Relaxed structures from a DFT study of these cases:
- an O vacancy with added H near the interface of amorphous Al2O3 on amorphous SiO2
- an O vacancy near the interface of amorphous Al2O3 on amorphous SiO2

They can include metastable forms and reference structures, such as a clean host or a free molecule. Learned potentials proposed many of the starting structures, and made any amorphous part.

A periodic cell (Al52HO147Si35, charge +1), relaxed in r2SCAN:
235
Lattice="11 0 0 0 11 0 0 0 24.3453" pbc="T T T"
Al 2.329 8.469 0.016
Al 5.347 1.04 0.079
Al 2.445 2.893 0.1
O 2.854 6.329 0.191
Si 7.096 7.418 0.263
O 4.131 8.76 0.327
O 0.978 1.962 0.366
O 4.029 2.157 0.474
Si 8.866 5.158 0.467
Al 5.966 4.813 0.585
O 2.29 10.341 0.583
Al 0.761 0.237 0.782
Al 10.472 2.818 0.887
O 7.612 4.361 1.192
O 6.019 6.547 1.173
Al 9.838 7.732 1.222
O 9.464 1.497 1.251
O 8.084 8.297 1.254
Al 3.767 10.087 1.546
O 1.798 8.011 1.648
O 5.125 0.202 1.678
O 2.554 3.659 1.746
O 9.507 6.027 1.729
Al 2.322 6.338 1.903
Al 4.109 2.942 2.149
O 5.366 4.107 2.061
O 10.834 3.556 2.46
O 0.556 10.87 2.543
Al 8.474 1.264 2.612
O 10.493 8.489 2.607
Al 7.423 9.065 2.831
O 7.489 10.812 2.807
Al 5.381 6.767 2.903
Al 1.222 9.194 2.855
O 7.019 2.264 3.012
Al 7.052 4.101 3.015
O 1.157 5.555 2.987
O 5.828 8.425 3.002
Al 10.21 5.111 3.115
O 3.628 6.465 3.15
O 3.026 9.87 3.123
Al 5.886 0.859 3.202
Al 1.465 3.701 3.176
O 4.331 1.958 3.593
O 8.635 4.354 3.826
O 6.252 5.574 3.928
Al 0.208 0.869 3.96
O 1.493 2.049 4.005
O 9.506 1.373 4.066
O 8.403 8.309 4.082
Al 10.207 7.92 4.317
O 2.756 4.055 4.378
O 10.175 6.183 4.517
O 0.977 8.508 4.484
Al 3.825 10.26 4.622
O 5.503 10.766 4.56
Al 2.944 5.754 4.702
Al 3.071 2.326 4.955
O 2.973 0.516 5.547
Al 9.1 5.074 5.524
O 0.222 10.83 5.454
Al 9.152 2.308 5.561
O 10.546 3.501 5.574
O 3.533 8.784 5.577
Al 7.776 8.093 5.731
O 4.3 5.703 5.8
Al 6.119 5.874 5.752
O 6.972 1.624 5.929
Al 1.864 8.31 5.944
O 7.884 6.31 5.966
Al 6.571 10.961 5.993
O 1.893 6.558 6.095
O 7.971 9.89 6.096
O 6.033 7.704 6.177
O 9.92 8.347 6.187
O 8.332 3.652 6.426
Al 1.594 0.123 6.539
Al 9.689 10.324 6.455
O 3.364 2.95 6.668
O 9.536 1.11 6.808
Al 4.714 8.601 6.856
O 5.932 4.426 6.986
Al 6.891 2.948 7.059
O 5.518 10.155 7.1
Al 4.175 4.53 7.198
O 9.985 5.523 7.172
Al 10.685 3.926 7.263
O 1.696 9.502 7.333
Al 10.01 7.196 7.553
O 1.25 1.351 7.735
O 1.343 4.238 7.745
Al 1.782 5.933 7.798
O 10.055 10.268 8.241
Al 2.324 2.801 8.267
O 3.475 5.885 8.309
Al 10.528 1.096 8.36
O 0.556 7.108 8.452
O 8.688 7.97 8.546
O 4.048 8.85 8.489
O 10.106 2.86 8.572
O 6.6 2.394 8.717
H 7.871 7.565 8.891
Al 5.691 9.908 8.857
O 3.896 3.604 8.963
Al 2.47 9.429 8.986
O 7.333 10.751 8.954
Al 8.675 9.675 9.218
O 5.013 0.375 9.608
Al 5.455 3.329 9.643
O 6.346 8.529 9.756
Al 9.069 3.307 9.893
O 1.766 2.708 10.002
O 2.479 10.86 9.994
Al 6.713 1.014 10.103
O 5.684 5.021 10.099
Al 3.688 5.33 10.098
O 10.91 0.814 10.232
O 1.731 5.498 10.233
Al 0.732 6.96 10.236
O 2 8.231 10.291
Al 7.413 5.119 10.432
O 8.489 1.629 10.56
Al 1.625 1.194 10.891
O 9.07 10.018 10.868
O 4.229 6.878 11.032
O 10.256 7.303 11.031
O 5.957 2.545 11.143
O 10.235 3.957 11.13
Al 4.162 10.892 11.063
Si 9.582 0.491 11.152
O 7.644 6.716 11.18
Al 5.943 7.694 11.203
Al 1.369 3.96 11.29
Si 3.093 7.97 11.536
O 3.335 4.193 11.646
O 6.064 0.081 11.734
O 3.941 9.289 11.713
O 3.178 0.986 12.05
Si 9.039 7.138 12.065
O 7.828 4.082 12.151
O 0.953 2.219 12.338
Si 6.544 3.127 12.568
Si 9.506 4.333 12.558
O 9.877 0.748 12.706
O 0.944 4.937 12.724
O 2.138 7.357 12.673
O 6.088 8.105 12.863
O 9.382 5.854 12.999
O 8.674 8.313 13.082
Si 3.818 4.12 13.218
O 5.454 4.11 13.229
Si 6.31 0.379 13.316
O 7.018 1.863 13.432
Si 10.75 1.927 13.416
Si 1.74 6.031 13.583
Si 3.41 1.159 13.674
O 9.832 3.244 13.66
Si 7.246 8.631 13.832
O 4.856 0.536 14.012
O 3.346 2.75 13.955
O 3.177 5.37 14.028
O 7.181 10.252 14.042
O 2.342 0.286 14.49
O 0.78 6.55 14.748
O 0.117 1.475 14.895
O 7.173 7.912 15.265
Si 1.225 0.569 15.636
Si 0.049 6.564 16.186
O 0.577 10.226 16.194
O 9.867 5.463 16.374
O 10.365 8.008 16.454
O 1.895 1.386 16.819
Si 6.95 7.914 16.867
O 5.47 7.362 17.224
O 1.212 6.294 17.253
Si 10.791 9.327 17.285
O 7.178 9.469 17.355
O 7.869 6.755 17.517
O 8.207 1.246 17.562
O 1.735 3.768 17.716
Si 8.909 5.539 17.702
O 8.238 4.049 17.892
O 3.239 8.329 17.919
O 9.563 10.098 17.965
Si 8.061 10.662 18.069
Si 1.901 2.242 18.169
O 3.499 5.702 18.224
Si 1.935 5.273 18.254
Si 4.283 7.135 18.274
O 0.724 8.91 18.52
Si 8.047 2.568 18.556
O 3.329 2.02 18.898
O 9.826 6.045 18.941
Si 2.24 8.977 19.008
O 0.777 1.688 19.223
O 6.554 2.324 19.18
O 2.644 10.507 19.227
O 7.402 10.846 19.554
O 1.209 5.316 19.71
O 9.089 2.476 19.818
O 4.773 7.259 19.833
Si 3.369 0.761 19.921
Si 6.374 0.99 20.11
O 4.89 0.376 20.156
Si 10.736 5.761 20.253
O 2.387 8.102 20.355
Si 0.824 1.34 20.83
Si 3.717 7.503 21.049
O 9.834 4.703 21.062
O 2.416 1.161 21.202
Si 9.628 3.14 21.209
O 10.992 0.051 21.322
O 10.978 6.891 21.343
O 6.611 1.412 21.624
O 0.095 2.557 21.598
O 3.396 6.19 21.916
O 4.327 8.629 22.03
O 9.828 8.957 22.174
O 8.58 2.879 22.41
Si 10.96 7.869 22.61
Si 10.061 10.5 22.554
O 8.656 0.275 22.693
Si 7.706 1.57 22.783
O 1.459 8.396 22.907
O 2.458 4.068 23.223
Si 3.412 5.356 23.297
Si 5.041 9.176 23.334
O 5.116 10.749 23.328
O 6.448 8.39 23.539
O 4.938 4.885 23.596
O 7.977 6.225 23.915
O 10.471 7.292 24.05
O 10.741 10.48 24.007
O 6.871 1.789 24.15
O 9.964 4.175 24.264

A periodic cell (Al52HO147Si35, charge -1), relaxed in r2SCAN:
235
Lattice="11 0 0 0 11 0 0 0 24.3453" pbc="T T T"
Al 2.465 8.745 0.044
Si 7.232 7.457 0.149
Al 5.402 1.005 0.163
Al 2.6 2.971 0.161
O 4.279 8.711 0.249
O 1.128 2.037 0.37
Si 8.975 5.215 0.434
O 3.114 6.174 0.354
O 4.155 2.193 0.514
Al 6.054 4.965 0.665
O 2.596 10.421 0.673
Al 1.079 0.308 0.792
Al 10.614 2.895 0.877
O 8.203 8.457 1.067
O 9.506 1.64 1.159
O 7.722 4.428 1.158
O 6.241 6.662 1.151
Al 9.933 7.83 1.181
O 2.017 8.094 1.641
O 9.619 6.124 1.667
O 5.236 0.248 1.776
O 2.716 3.69 1.813
Al 4.256 9.766 1.809
Al 2.562 6.443 1.989
O 5.505 4.126 2.081
Al 4.259 2.961 2.19
O 0.021 3.653 2.429
Al 8.549 1.363 2.531
O 10.629 8.634 2.516
O 0.763 10.963 2.52
O 5.713 8.732 2.625
Al 7.452 9.204 2.599
O 7.572 10.92 2.771
Al 1.409 9.277 2.852
Al 7.144 4.187 3.028
Al 10.386 5.23 3.022
O 1.335 5.649 3.007
O 7.143 2.334 3.166
Al 1.633 3.803 3.228
O 3.189 9.869 3.229
Al 5.971 0.919 3.312
O 3.774 6.669 3.351
Al 5.524 7.143 3.488
O 4.472 2.053 3.683
O 8.8 4.461 3.703
O 8.329 8.292 3.785
Al 0.39 0.967 3.919
O 9.672 1.444 3.902
O 1.698 2.127 3.976
O 6.34 5.583 3.994
Al 10.264 8.081 4.205
O 10.223 6.339 4.367
O 1.061 8.579 4.442
O 2.901 4.187 4.484
O 5.531 10.854 4.685
Al 3.026 5.895 4.828
Al 3.867 10.269 4.797
Al 3.198 2.397 5.021
O 5.995 7.794 5.24
Al 9.379 2.442 5.33
Al 9.112 5.277 5.35
O 10.823 3.41 5.429
O 0.286 10.98 5.414
Al 7.915 8.265 5.515
O 3.014 0.569 5.666
O 3.513 8.77 5.676
Al 6.231 5.955 5.824
O 9.803 8.638 5.84
O 7.901 10.057 5.943
O 8.294 3.655 6.046
O 4.348 6.062 6.042
O 7.959 6.483 5.991
Al 1.812 8.367 5.972
O 1.873 6.609 6.13
Al 9.645 10.422 6.286
Al 6.423 10.919 6.256
Al 1.57 0.182 6.594
O 9.443 1.245 6.623
O 3.403 3.031 6.728
O 6.443 1.525 6.789
O 5.918 4.412 6.769
O 10.173 5.486 6.82
Al 4.787 8.089 6.769
Al 7.003 3.086 7.087
Al 10.859 3.902 7.072
O 5.615 9.662 7.14
Al 4.252 4.598 7.324
O 1.558 9.533 7.348
O 1.166 1.452 7.735
O 1.397 4.23 7.774
Al 1.718 5.944 7.787
Al 9.646 6.51 8.143
O 9.93 10.451 8.098
Al 10.354 1.256 8.254
Al 2.409 2.817 8.275
O 9.972 3.054 8.391
O 3.37 5.84 8.408
O 3.859 8.681 8.445
O 8.593 7.921 8.502
O 0.397 6.894 8.551
O 7.233 3.401 8.894
Al 6.994 7.058 8.903
Al 5.471 9.551 8.906
O 4.154 3.608 8.998
Al 2.329 9.308 8.976
Al 8.763 9.581 9.105
Al 8.832 4.232 9.162
O 7.173 10.346 9.188
O 4.888 0.077 9.656
Al 5.728 3.632 9.839
O 5.962 8.135 9.923
O 1.844 2.67 9.983
O 2.29 10.765 9.983
O 10.676 1.019 10.157
Al 3.607 5.314 10.18
O 1.693 5.367 10.335
Al 0.674 6.81 10.306
O 1.836 8.164 10.338
Al 6.537 0.537 10.415
O 5.471 5.252 10.437
O 9.391 9.77 10.717
Al 1.46 1.153 10.784
H 9.917 2.913 10.754
O 8.151 1.132 10.888
O 9.602 3.834 10.878
O 7.62 6.629 10.892
Si 9.502 0.295 11.138
O 5.802 2.346 11.077
O 10.206 7.144 11.064
Al 3.904 10.741 11.092
O 3.906 6.81 11.219
Al 5.786 6.927 11.273
Al 1.521 3.86 11.363
Si 2.84 7.934 11.671
O 3.28 4.04 11.762
Si 8.858 6.985 11.901
O 5.699 10.823 11.873
O 3.547 9.293 11.987
O 2.989 0.929 12.054
O 0.798 2.251 12.192
O 7.439 3.89 12.264
Si 8.995 4.161 12.452
Si 6.297 2.831 12.591
O 10.029 0.503 12.667
O 0.812 4.787 12.703
O 1.849 7.266 12.756
O 9.146 5.675 12.856
O 5.946 7.537 12.917
O 8.475 8.142 12.974
Si 10.655 1.857 13.311
Si 6.001 0.115 13.435
O 9.602 3.067 13.419
O 5.223 3.711 13.423
Si 3.625 3.931 13.357
O 6.782 1.554 13.46
Si 1.55 5.886 13.596
Si 3.154 1.015 13.686
Si 7.062 8.284 13.788
O 2.995 2.59 14.048
O 4.575 0.405 14.144
O 2.992 5.235 14.093
O 6.806 9.891 14.06
O 2.05 0.12 14.445
O 0.032 1.606 14.847
O 0.605 6.356 14.797
O 7.19 7.684 15.29
Si 1.014 0.572 15.605
O 0.229 10.325 16.209
Si 10.987 6.489 16.26
O 9.813 5.399 16.514
O 10.347 7.955 16.518
O 1.803 1.316 16.774
Si 6.936 7.823 16.875
O 5.449 7.279 17.219
O 1.185 6.26 17.305
Si 10.709 9.297 17.339
O 7.15 9.407 17.317
O 7.834 6.719 17.65
O 8.233 1.169 17.673
O 1.772 3.726 17.677
Si 8.881 5.511 17.845
O 3.258 8.297 17.915
O 8.239 4.007 18.04
Si 1.91 2.19 18.11
Si 8.008 10.566 18.13
O 9.482 9.932 18.151
Si 1.92 5.217 18.275
O 3.479 5.665 18.265
Si 4.279 7.089 18.292
O 0.777 8.963 18.483
Si 8.082 2.505 18.665
O 3.355 1.937 18.799
O 9.821 6.07 19.049
Si 2.278 8.954 19.014
O 0.8 1.692 19.203
O 6.594 2.27 19.29
O 2.724 10.462 19.283
O 7.307 10.731 19.587
O 1.179 5.199 19.725
O 4.795 7.23 19.835
Si 3.398 0.766 19.925
O 9.133 2.425 19.916
Si 6.412 0.94 20.223
O 4.895 0.444 20.302
Si 10.758 5.729 20.335
O 2.413 8.044 20.341
Si 0.867 1.409 20.82
O 9.791 4.71 21.128
Si 3.771 7.529 21.079
O 2.452 1.228 21.175
O 0.026 0.137 21.315
Si 9.668 3.135 21.294
O 0.122 6.834 21.418
O 0.189 2.649 21.588
O 6.793 1.307 21.708
O 4.406 8.746 21.927
O 3.521 6.262 22.02
O 10.069 8.983 22.188
O 8.694 2.799 22.525
Si 0.178 7.881 22.64
Si 10.241 10.522 22.615
O 8.799 0.194 22.857
Si 7.832 1.483 22.923
O 1.685 8.414 22.907
O 2.653 4.069 23.213
Si 5.155 9.182 23.267
Si 3.606 5.357 23.371
O 6.555 8.366 23.369
O 5.257 10.75 23.353
O 5.151 4.897 23.575
O 8.189 6.303 23.826
O 0.052 10.551 23.996
O 10.703 7.369 24.085
O 10.103 4.25 24.249
O 6.966 1.698 24.255

A periodic cell (Al52HO147Si35, charge -1), relaxed in r2SCAN:
235
Lattice="11 0 0 0 11 0 0 0 24.3453" pbc="T T T"
Al 2.458 8.735 0.047
Si 7.219 7.444 0.149
Al 5.399 1.002 0.165
Al 2.591 2.961 0.162
O 4.271 8.701 0.252
O 1.12 2.025 0.366
Si 8.966 5.205 0.432
O 3.11 6.16 0.37
O 4.146 2.184 0.512
Al 6.047 4.953 0.66
O 2.593 10.413 0.672
Al 1.073 0.297 0.789
Al 10.606 2.883 0.874
O 8.191 8.449 1.06
O 9.5 1.625 1.154
O 7.714 4.415 1.153
O 6.233 6.65 1.159
Al 9.921 7.822 1.18
O 2.01 8.085 1.642
O 9.607 6.116 1.665
O 5.228 0.245 1.778
O 2.703 3.675 1.816
Al 4.244 9.764 1.805
Al 2.548 6.432 1.999
O 5.498 4.111 2.074
Al 4.249 2.951 2.189
O 0.009 3.636 2.428
Al 8.545 1.349 2.527
O 10.621 8.625 2.515
O 0.76 10.948 2.517
O 5.698 8.725 2.619
Al 7.437 9.194 2.591
O 7.565 10.908 2.771
Al 1.405 9.264 2.856
Al 7.138 4.173 3.021
Al 10.374 5.217 3.018
O 1.313 5.636 3.002
O 7.14 2.323 3.162
Al 1.618 3.791 3.23
O 3.184 9.86 3.231
Al 5.966 0.914 3.311
O 3.754 6.657 3.365
Al 5.508 7.128 3.47
O 4.468 2.049 3.684
O 8.79 4.454 3.695
O 8.314 8.277 3.772
Al 0.39 0.953 3.912
O 9.671 1.426 3.897
O 1.693 2.114 3.975
O 6.323 5.566 3.985
Al 10.263 8.062 4.196
O 10.21 6.326 4.366
O 1.063 8.545 4.44
O 2.882 4.181 4.486
O 5.534 10.854 4.691
Al 3.871 10.255 4.796
Al 3.006 5.883 4.852
Al 3.192 2.391 5.019
O 5.978 7.781 5.22
Al 9.381 2.432 5.321
O 10.817 3.412 5.42
Al 9.105 5.262 5.35
O 0.298 10.954 5.4
Al 7.906 8.251 5.497
O 3.024 0.557 5.66
O 3.503 8.758 5.679
Al 6.212 5.934 5.804
O 9.793 8.638 5.814
O 8.291 3.64 6.026
O 4.339 6.038 6.048
O 7.939 6.469 5.987
Al 1.802 8.349 5.981
O 7.887 10.036 5.972
O 1.862 6.6 6.18
Al 9.647 10.412 6.256
Al 6.418 10.928 6.266
Al 1.583 0.163 6.58
O 9.461 1.22 6.601
O 3.401 3.024 6.722
O 6.472 1.528 6.821
O 5.934 4.418 6.811
O 10.158 5.481 6.821
Al 4.79 8.075 6.751
Al 7.042 3.094 7.126
Al 10.846 3.898 7.07
O 5.593 9.665 7.136
Al 4.248 4.582 7.339
O 1.55 9.521 7.354
O 1.181 1.427 7.718
O 1.387 4.221 7.769
Al 1.683 5.937 7.854
O 9.906 10.424 8.086
Al 10.379 1.24 8.235
Al 9.582 6.424 8.181
Al 2.402 2.808 8.264
O 9.993 3.009 8.372
O 3.355 5.815 8.435
O 8.525 7.883 8.456
O 3.852 8.671 8.456
O 0.32 6.882 8.609
Al 6.85 7.072 8.665
O 7.293 3.393 8.921
Al 5.441 9.543 8.901
O 4.18 3.581 8.988
Al 2.325 9.304 8.98
Al 8.682 9.556 8.979
O 7.147 10.336 9.181
Al 8.944 4.132 9.33
O 4.881 0.069 9.653
Al 5.764 3.64 9.814
O 5.997 8.09 9.859
O 1.831 2.672 9.962
O 2.31 10.755 9.989
O 10.75 0.894 10.114
Al 3.6 5.291 10.206
O 1.639 5.39 10.336
O 1.817 8.163 10.34
Al 6.516 0.558 10.396
O 5.491 5.26 10.397
Al 0.617 6.824 10.365
O 9.379 9.735 10.681
O 8.18 1.061 10.797
Al 1.501 1.159 10.782
O 9.776 4.015 10.903
O 5.856 2.338 11.041
H 9.873 8.923 11.038
Si 9.557 0.356 11.107
O 7.656 6.609 11.051
Al 3.914 10.732 11.098
O 3.928 6.807 11.207
O 10.205 7.393 11.214
Al 1.403 3.863 11.327
Al 5.851 6.919 11.258
O 3.236 4.053 11.706
Si 2.853 7.92 11.657
O 5.719 10.829 11.868
O 3.026 0.944 12.04
O 3.549 9.284 11.98
Si 8.857 6.959 12.056
O 0.822 2.213 12.189
O 7.529 3.896 12.189
Si 9.112 4.185 12.368
Si 6.371 2.871 12.541
O 10.039 0.475 12.638
O 0.833 4.778 12.742
O 1.845 7.259 12.732
O 5.933 7.623 12.887
O 9.224 5.67 12.972
O 8.487 8.174 13.072
Si 10.654 1.859 13.289
O 5.253 3.751 13.314
Si 3.648 3.954 13.285
Si 6.026 0.159 13.426
O 6.822 1.587 13.421
O 9.61 3.059 13.396
Si 1.587 5.885 13.603
Si 3.181 1.052 13.672
Si 7.03 8.33 13.811
O 3.032 2.628 14.017
O 3.054 5.261 14.048
O 4.605 0.455 14.136
O 6.82 9.943 14.079
O 2.085 0.148 14.43
O 0.017 1.565 14.822
O 0.679 6.366 14.827
O 7.112 7.705 15.302
Si 1.027 0.568 15.584
O 0.276 10.298 16.186
Si 0.011 6.486 16.269
O 9.836 5.394 16.512
O 10.356 7.949 16.512
O 1.792 1.329 16.759
Si 6.919 7.824 16.894
O 1.185 6.266 17.344
O 5.449 7.258 17.264
Si 10.72 9.296 17.322
O 7.138 9.406 17.34
O 7.851 6.723 17.63
O 8.221 1.175 17.664
O 1.757 3.724 17.686
Si 8.89 5.51 17.833
O 3.248 8.274 17.927
O 8.236 4.01 18.028
Si 1.901 2.184 18.105
O 9.487 9.951 18.11
Si 8.009 10.573 18.126
Si 1.914 5.207 18.299
O 3.475 5.645 18.298
Si 4.269 7.072 18.321
O 0.767 8.967 18.487
Si 8.077 2.51 18.657
O 3.348 1.929 18.789
Si 2.269 8.947 19.017
O 9.816 6.058 19.052
O 0.796 1.673 19.196
O 6.593 2.277 19.291
O 2.729 10.452 19.276
O 7.326 10.743 19.593
O 1.171 5.179 19.747
Si 3.398 0.759 19.916
O 9.13 2.429 19.907
O 4.779 7.225 19.863
Si 6.414 0.944 20.221
O 4.898 0.441 20.288
Si 10.746 5.72 20.342
O 2.393 8.044 20.35
Si 0.865 1.402 20.815
O 9.778 4.706 21.14
Si 3.747 7.531 21.095
O 2.451 1.22 21.167
O 0.023 0.135 21.322
Si 9.665 3.129 21.29
O 0.111 6.83 21.419
O 0.19 2.647 21.576
O 6.782 1.31 21.711
O 4.381 8.753 21.936
O 3.498 6.266 22.038
O 10.06 8.978 22.186
O 8.698 2.784 22.524
Si 0.167 7.875 22.64
Si 10.233 10.515 22.615
O 8.787 0.182 22.856
Si 7.826 1.476 22.923
O 1.673 8.405 22.913
O 2.643 4.062 23.218
Si 5.146 9.174 23.271
Si 3.594 5.351 23.38
O 6.539 8.345 23.366
O 5.262 10.741 23.362
O 5.142 4.894 23.572
O 8.174 6.29 23.825
O 0.042 10.54 23.998
O 10.687 7.359 24.083
O 10.097 4.242 24.248
O 6.962 1.695 24.256

A periodic cell (Al52HO147Si35, charge -1), relaxed in r2SCAN:
235
Lattice="11 0 0 0 11 0 0 0 24.3453" pbc="T T T"
Al 2.394 8.714 0.026
Al 5.357 1.012 0.122
Al 2.525 2.943 0.099
Si 7.146 7.424 0.216
O 4.205 8.683 0.222
O 1.053 2.008 0.34
O 3.05 6.145 0.331
O 4.073 2.163 0.468
Si 8.933 5.197 0.46
O 2.538 10.402 0.625
Al 6.037 4.896 0.665
Al 1.012 0.274 0.771
Al 10.541 2.876 0.846
O 8.147 8.427 1.08
O 9.445 1.619 1.164
O 7.7 4.386 1.198
Al 9.886 7.807 1.189
O 6.176 6.609 1.277
O 1.956 8.047 1.619
O 5.201 0.251 1.733
O 2.632 3.691 1.744
O 9.562 6.11 1.692
Al 4.211 9.776 1.735
Al 2.492 6.389 1.963
Al 4.168 2.942 2.137
O 5.461 4.055 2.058
O 10.921 3.665 2.389
O 10.608 8.572 2.533
O 5.674 8.743 2.542
O 0.685 10.879 2.489
Al 8.518 1.366 2.558
Al 7.405 9.223 2.586
Al 1.369 9.219 2.842
O 7.528 10.93 2.764
Al 7.141 4.15 3.03
O 1.275 5.626 3.028
Al 10.322 5.23 3.067
O 3.144 9.847 3.148
O 7.11 2.326 3.183
Al 1.527 3.74 3.156
Al 5.511 7.034 3.208
Al 5.926 0.932 3.264
O 3.741 6.577 3.294
O 4.387 2.004 3.608
O 1.613 2.036 3.817
O 8.778 4.462 3.759
O 8.325 8.334 3.761
Al 0.328 0.876 3.887
O 9.648 1.453 3.918
O 6.331 5.547 3.914
Al 10.244 8.089 4.233
O 2.765 4.064 4.405
O 10.173 6.357 4.412
O 1.038 8.572 4.477
Al 3.815 10.319 4.683
O 5.49 10.905 4.671
Al 2.964 5.755 4.769
Al 3.069 2.305 4.905
O 5.957 7.773 5.046
Al 9.472 2.485 5.351
Al 9.07 5.338 5.441
O 0.213 10.952 5.42
O 2.884 0.522 5.54
O 10.946 3.397 5.47
Al 7.858 8.273 5.454
O 3.516 8.834 5.59
Al 6.142 5.893 5.716
O 4.321 5.542 5.864
O 9.726 8.667 5.864
O 7.825 10.077 5.936
O 7.834 6.519 5.996
Al 1.864 8.351 5.984
O 8.418 3.696 6.079
Al 6.399 0.055 6.24
O 1.988 6.609 6.175
Al 9.572 10.496 6.301
Al 4.966 8.301 6.433
Al 1.527 0.145 6.584
O 9.431 1.29 6.649
O 3.394 2.806 6.617
O 6.509 1.642 6.815
O 6.128 4.46 6.894
O 10.164 5.527 6.888
Al 10.929 3.956 7.107
Al 4.412 4.182 7.072
O 5.517 9.842 7.129
Al 7.24 3.13 7.22
H 9.415 8.24 7.39
O 1.596 9.511 7.373
O 1.21 1.417 7.735
O 1.546 4.26 7.732
Al 1.816 5.974 7.865
O 9.917 10.474 8.097
Al 10.419 1.259 8.314
Al 2.449 2.776 8.288
O 8.989 7.981 8.267
O 10.111 3.041 8.421
Al 9.703 6.314 8.423
O 0.488 6.878 8.63
Al 4.686 7.241 8.623
O 3.413 6.015 8.667
O 4.252 3.534 8.798
O 3.816 8.84 8.778
Al 5.549 9.645 8.915
O 7.415 3.446 8.995
Al 2.218 9.398 9.104
Al 8.811 9.546 9.157
O 7.215 10.285 9.218
Al 9.108 4.098 9.502
O 4.972 0.174 9.648
O 5.891 7.989 9.694
Al 5.796 3.688 9.759
O 1.857 2.727 9.991
O 2.341 10.866 10.027
O 10.795 0.943 10.157
Al 6.606 0.609 10.408
O 5.437 5.283 10.374
O 1.687 5.394 10.433
Al 0.705 6.848 10.405
Al 3.555 5.32 10.456
O 1.82 8.237 10.459
O 9.429 9.778 10.747
Al 1.517 1.226 10.848
O 8.242 1.162 10.764
O 5.883 2.411 11.014
Si 9.571 0.325 11.119
O 10.024 3.966 11.056
O 7.766 6.639 11.1
Al 3.978 10.812 11.089
O 3.966 6.897 11.242
Al 6.03 6.955 11.18
O 10.301 7.197 11.247
Al 1.302 3.888 11.398
Si 2.906 8.013 11.749
O 3.251 4.054 11.774
O 5.789 10.876 11.859
O 3.589 9.391 12.018
O 3.109 1.022 12.062
O 7.664 3.883 12.109
Si 8.964 6.981 12.107
O 0.862 2.23 12.275
Si 6.45 2.929 12.498
Si 9.221 4.205 12.471
O 10.01 0.536 12.667
O 6.017 7.747 12.784
O 0.904 4.814 12.857
O 1.97 7.312 12.858
O 9.243 5.681 13.073
O 8.591 8.175 13.149
Si 10.662 1.859 13.348
O 5.348 3.833 13.28
Si 3.732 3.973 13.338
Si 6.107 0.201 13.417
O 6.87 1.647 13.396
O 9.663 3.093 13.535
Si 3.27 1.073 13.693
Si 1.682 5.922 13.686
Si 7.102 8.38 13.776
O 4.689 0.457 14.149
O 3.161 2.643 14.088
O 3.15 5.28 14.111
O 6.93 9.999 14.061
O 2.164 0.163 14.435
O 0.054 1.522 14.868
O 0.774 6.399 14.912
O 7.046 7.731 15.268
Si 1.095 0.537 15.589
O 0.369 10.249 16.191
Si 0.012 6.487 16.301
O 9.832 5.39 16.499
O 10.339 7.941 16.539
O 1.852 1.3 16.773
Si 6.88 7.816 16.858
O 5.415 7.234 17.245
Si 10.718 9.299 17.317
O 7.105 9.391 17.335
O 1.134 6.257 17.43
O 8.168 1.177 17.629
O 7.823 6.714 17.584
O 1.703 3.693 17.723
Si 8.857 5.499 17.798
O 3.188 8.217 17.901
O 8.193 4.002 17.986
Si 1.883 2.151 18.12
O 9.471 9.99 18.051
Si 7.978 10.572 18.09
Si 1.876 5.173 18.34
O 3.442 5.604 18.32
Si 4.233 7.036 18.296
O 0.722 8.978 18.529
Si 8.035 2.508 18.62
O 3.313 1.935 18.853
O 9.762 6.02 19.048
Si 2.241 8.92 18.999
O 0.767 1.582 19.177
O 2.763 10.411 19.231
O 6.553 2.276 19.266
O 7.304 10.746 19.567
O 1.128 5.14 19.788
O 4.757 7.218 19.834
Si 3.371 0.718 19.926
O 9.093 2.429 19.873
Si 6.387 0.942 20.195
O 4.876 0.432 20.312
Si 10.691 5.691 20.337
O 2.367 8.031 20.345
Si 0.817 1.35 20.8
Si 3.731 7.519 21.064
O 2.389 1.108 21.179
O 9.725 4.686 21.154
O 10.903 0.148 21.348
Si 9.652 3.102 21.256
O 0.041 6.818 21.403
O 0.194 2.653 21.509
O 6.766 1.326 21.681
O 4.359 8.746 21.909
O 3.493 6.26 22.018
O 9.983 8.955 22.183
O 8.743 2.703 22.521
Si 0.088 7.849 22.628
Si 10.138 10.487 22.631
O 8.678 0.111 22.91
Si 7.787 1.457 22.91
O 1.592 8.378 22.91
O 2.639 4.045 23.162
Si 5.101 9.153 23.255
Si 3.572 5.343 23.353
O 6.464 8.285 23.413
O 5.257 10.715 23.355
O 5.128 4.919 23.584
O 8.054 6.244 23.887
O 10.959 10.504 24.01
O 10.59 7.321 24.067
O 6.899 1.746 24.219
O 10.046 4.246 24.228
